Computed values

rev-vdW-DF2 gives an ordered monolayer of the carboxylic acid C13H26O2 (R-COOH → RCOO* + ½ H2, R = dodecyl) on unmodified titanium (0001) (4.49 × 10¹⁴ molecules/cm², 1 per cell) (remark: not checked against measurements; r2SCAN+rVV10's magnetism here may be an artefact) a WF of the uncoated surface of 4.58 eV.